Simulation summary

## Bi₂P₄O₁₃ (C2/c, No. 15)
G0W0 from r2SCAN (with r2SCAN's spin-orbit coupling added) results
calculated smallest direct gap from G0W0 with spin-orbit coupling: 6.58 eV
lowest direct bandgap relative to the fundamental bandgap (one-shot GW with spin-orbit interaction): 0.05 eV

## LaOS (Cmce)
G0W0 from r2SCAN (with r2SCAN's spin-orbit coupling added) results
calculated smallest direct gap from G0W0 with spin-orbit coupling: 3.87 eV
lowest direct bandgap relative to the fundamental bandgap (one-shot GW with spin-orbit interaction): 0.67 eV